Sn3Ge3N8 (space group P-6, #174), (0001) in-plane biaxial strain of +1% / DFT-PBE / out-of-plane strain ε⊥ for the (0001) orientation -0.320 %